Simulation summary

| formula | symmetry | system | method | remark | result |
|---|---|---|---|---|---|
| 4H-SiC | - | sulfur–vacancy complex (S(C)–V(C)), in its lowest form at each charge | DFT-r2SCAN | not checked against measurements | lowest principal value of the elastic dipole tensor for q = +1, EF = E_VBM (positive = expansive) -5.5 eV; intermediate principal double-force moment of the defect (elastic dipole, positive = expansive), charge +1, Fermi level at the top of the valence band 15.5 eV; maximum eigenvalue of the elastic dipole tensor Pij for q = +1 and EF = E_VBM (positive = expansive) 22.9 eV |
| bare (110) surface of RuAl | - | ordered monolayer of the phosphonic acid C7H9O3P (R-PO(OH)2 → RPO3H* + ½ H2, R = benzyl), 3.19 molecules per nm², 2 per cell | rev-vdW-DF2 | this kind of calculation missed its lab check; r2SCAN+rVV10's magnetism here may be an artefact | film thickness from the topmost atom of the uncoated substrate to the topmost atom of the monolayer, ignoring hydrogen 6.7 Å |
| gas-phase reaction SiCl(CH3)3 + PH3 → CH3Si(CH3)2PH2 + HCl | - | - | r²SCAN-D4//ωB97X-D3(BJ) | - | 298 K reaction enthalpy 91.6 kJ/mol |
| diamond-cubic Ge | - | bismuth–hydrogen complex (Bi(Ge)–H(i)), at the measured lattice, charge 0, C3v symmetry, atom: the defect's H, with 1 Ge as neighbours | DFT-r2SCAN | the cell may be too small | on-site force constant along the stiffest axis (all other atoms fixed) 12.1 eV/Å²; middle eigenvalue of the on-site force-constant matrix with all other atoms held fixed 2.05 eV/Å²; minimum principal value of the onsite force-constant tensor Φii (all other atoms clamped) 2.04 eV/Å²; harmonic zero-point energy difference (H minus D) 60 meV |
| saturated GaN(10-10) with one Ga–NH2 bond per topmost Ga and one N–H bond per topmost N | - | band of the rock of NH2 bonded to Ga (the lower in wavenumber of 2 such; one mode per cell) at the reacting site after the step N-H* + HfCl4 → N-HfCl3* + HCl, 1.0 nm² cell | DFT-PBEsol | not checked against measurements; the product may have lower forms; rough, from few k-points | sum of the two in-plane components of the infrared intensity per cell 99 km/mol |
| Bi substituting for Ru in amorphous Ru50Ti50 | - | mean over sites | DFT-r2SCAN | not checked against measurements; a learned potential made the glass; sites were chosen for an easy hop of the host's atom | solute–vacancy binding energy for an adjacent Ru vacancy (positive = attraction) 0.67 eV |
| beta-Ga2O3 | C2/m | zirconium–hydrogen complex (Zr(Ga)–H(i)), charge 0, at a 6-fold site of Ga, Cs symmetry, local vibrational mode: the highest of 3 | PBEsol at r²SCAN's lattice | - | vibrational wavenumber in the harmonic approximation using a cell with 80 sites and a single k point 1444 1/cm |
| BN | F-43m | Cu on B's site, charge +1, spin 3/2, about Td symmetry, nucleus: Cu with 4 N at 1.80 Å, part of the defect and with the most spin | DD-PBE0 on HSE06 geometries | transition-metal guests' couplings missed their lab check; much of the isotropic part may be the PAW potential's error; the orbital term is left out, and may be large | Fermi contact contribution to the ⁶³Cu hyperfine coupling -228 MHz |
| amorphous Ga-Zn oxide (Ga:Zn = 2:1) | - | O atom (neighbours Ga at 1.81 Å (which has 4 O), Ga at 1.86 Å (4 O), Zn at 1.99 Å (4 O)), defect-free, quenched sample 6, 1 eV broadening, energy scale calibrated to ZnO's measured peak | r²SCAN with half a core hole | such values missed their lab check; a learned potential made the glass | leading-edge position of the O K-edge XAS at σ_abs = 0.25 Mb 532.83 eV; centroid energy of the O K-edge absorption spectrum between 528 and 548 eV 539.41 eV; 1st peak energy in O K-XANES (of 2 peaks) 537.8 eV; E_peak (O K-edge XAS, 2nd of 2 peaks) 545.3 eV |
| w-AlN | - | hafnium–hafnium complex (Hf(Al)–Hf(Al)), charge -2, atom: Al with 4 N at 1.76 to 1.90 Å, 3.4 Å from the defect | PBEsol ΔSCF on r²SCAN geometries | such values missed their lab check, which had only other elements | Al 2p core-level shift relative to the perfect crystal -1.47 eV |
| third transition state in the aqueous cleavage of the Ge-N bond of GeF3-NH2 (a cluster model of the oxidised surface of a nitride of Ge) by HCl | - | 3 further explicit waters, etchant at 1 mol/L, its parts already together, associative path; at this point: Ge-O forms | ωB97M-V/SMD//B3LYP-D4 | - | WBI(Ge–N_leaving) 0.58; IAO atomic charge at the Ge centre 1.69 e; intrinsic atomic orbital (IAO) charge of the departing nitrogen -0.74 e; Wiberg bond order (WBO) of the forming germanium–oxygen bond 0.04 |
| CoAl | Pm-3m | under a constant hydrostatic pressure of 8 GPa, in tension along [111], other stresses relaxed, stress and strain counted from the hydrostatic state | DFT-r2SCAN | run without spin, though a magnetic state lies lower at the highest stress | d(Co–Al) of the most stretched bond at tensile strain ε = 27.5% 3.075 Å; d(Co–Al) of the most stretched bond at tensile strain ε = 30% 3.136 Å; d(Co–Al) of the most stretched bond at tensile strain ε = 32.5% 3.196 Å |
| a-HfO2 functionalized with OH at 6.7 groups/nm² | - | F atom (bonded to Si; accepting an H bond from O) of intact adsorbed SiF2, coverage 0.84 per nm² | r²SCAN ΔSCF on r²SCAN+rVV10 geometries | not checked against measurements; one small patch, and a learned potential made the glass | ΔBE(F 1s) vs. F bonded to Si in SiF2(g) -2.86 eV; initial-state contribution to the fluorine 1s chemical shift from fluorine bonded to silicon in SiF2 vapour -1.56 eV; screening contribution to the F 1s binding energy shift with respect to F bound to Si in gaseous SiF2 -1.30 eV |
| C on Si's site near the interface of nitrided SiO2 on the polar faces of 4H-SiC | - | 1.1 Å into the 4H-SiC from interface 2, the C face, (000-1), of 4H-SiC against nitrided SiO2, at a site bonded to 2 C + 2 N | DFT-HSE06 | one site in one model; this method missed its lab check | vertical transition level for charge -1 to -2 above the VBM of 4H-SiC 2.89 eV; lattice relaxation energy following the vertical -1 → -2 transition 0.53 eV; vertical transition level for charge -2 to -1 above the VBM of 4H-SiC 1.84 eV; lattice relaxation energy following the vertical -2 → -1 transition 0.51 eV; configuration coordinate displacement ΔQ for the -1/-2 transition 1.2 amu^½ Å |
| gas-phase reaction Cr(iPr-amd)3 → Cr(iPr-amd)2 + iPr-amd | - | iPr-amd: N,N'-diisopropylacetamidinato | a collision-limit estimate on ωB97M-V//PBE0-D3(BJ) | not checked against measurements | common logarithm of an upper bound on the high-pressure-limit rate constant in s⁻¹ at 400 °C -0.4 |
| O3(ads) → O2(ads) + O(ads) on Ru(10-15) at an O precoverage of 8.9 nm⁻² | - | 1.35 nm² cell | rev-vdW-DF2 | this method missed its lab check on clean surfaces' barriers; the layer rearranges into a higher form than its reference, and a lower one may exist; the search may have missed a lower arrangement of the layer; the barrier may be far too high, as the top wasn't joined to the reactant; no saddle, as the path falls straight to the products | energy of the highest point on the proposed reaction path with respect to the isolated adsorbed products 2.72 eV |
| O vacancy in the vicinity of the a-SiO2/a-Y2O3 interface | - | 0.2 Å into the amorphous SiO2 from interface 1, at a site bonded to 2 Si + 1 Y | DFT-HSE06 | one site in one model; shallow levels aren't counted | stable charge state at the VBM of amorphous Y2O3 2 e; stable charge state at the CBM of amorphous Y2O3 0.00 e |
| amorphous In-Ga-Zn oxide (In:Ga:Zn = 2:1:3) | - | Zn atom (with a share of the trapped electrons; neighbours O at 1.91, 2.01 and 2.07 Å; nearest metal In at 2.54 Å; 3.07 Å from the defect) at interstitial H (charge -1; as a hydroxyl; nearest metals Zn at 2.3 Å, Zn at 2.4 Å, Zn at 2.5 Å, Zn at 2.6 Å and In at 2.8 Å) | LAK ΔSCF on r²SCAN geometries | not checked against measurements; a learned potential made the glass; metals trap two of the electrons, and in HSE06 such forms are almost never as stable as charge +1; includes a lasting rearrangement of the glass; without the cell's charged background, about 0.2 eV higher per unit of positive charge | EB(Zn 2p) − ⟨EB(Zn 2p, defect-free film)⟩ -0.12 eV |
| short-circuited Rh(001)/PbZr0.5Ti0.5O3(001)/Rh(001) capacitor with a tetragonal P4mm film | - | 16 cation planes thick, ending in (Zr,Ti)O2 below and PbO above, ordered alloy, fcc Rh strained to fit the film, single domain | PBEsol on r²SCAN+rVV10 geometries | not checked against measurements; the electrode is strained by up to 6.0%; an interface reacted; such voltages were far off in lab checks, mostly with the wrong sign | Vbi at D = 0 (top electron barrier minus bottom) 0.11 V |
| oxygen vacancy near the HfO2/GaN(0001) interface | - | 4.7 Å into the amorphous HfO2 from interface 2, the N face, (000-1), of GaN against HfO2, at a site bonded to 3 Hf | DFT-r2SCAN | one site in one model; one charge is only metastable; the glass itself may hold the carrier; the same calculation in HSE06 missed its lab check | (+1/0) charge transition level above the VBM of GaN 2.67 eV |
| the reaction Si3H8* + I* → SiH3SiH2SiH2* + HI* on Si-terminated hexagonal MoSi2(10-11) | - | - | RPBE//rev-vdW-DF2 | the surface itself rearranges; the barrier may be too low, as DFT didn't follow the whole path | transition-state energy relative to the separately adsorbed reactants 1.55 eV |
| anatase TiO2 | I41/amd | Er on Ti's site, with the pure elements as reservoirs | DFT-HSE06 | a hybrid suits this metal reservoir poorly; the guest's 4f shell is frozen; not checked against measurements | defect formation energy E^f for a mid-gap Fermi level 1.61 eV; favoured charge state with the Fermi energy at the middle of the band gap -1 e; formation energy (charge +3, Fermi level at VBM) 0.17 eV; formation energy (charge +1, Fermi level at VBM) 1.46 eV; formation energy (charge -1, Fermi level at VBM) 3.45 eV |
| Mo at the Σ5 (210)[001] symmetric tilt grain boundary in fcc Cu | - | substituting for Cu, 7.0 solute atoms per nm² | DFT-r2SCAN | - | minimum Mo-Cu distance 2.67 Å; Bader charge of the Mo solute 0.68 e; Δδn (normal expansion, relative to clean GB) 0.24 Å |
| cubic GaAs | - | beryllium dopant on a gallium site (Be(Ga)), charge -1, atom: As with 1 Be at 2.30 Å and 3 Ga at 2.45 Å, 2.3 Å from the defect | HSE06 ΔSCF on r²SCAN geometries | such values missed their lab check; one k-point can split like atoms by about 0.3 eV | As 3d core-level shift relative to the perfect crystal -0.46 eV |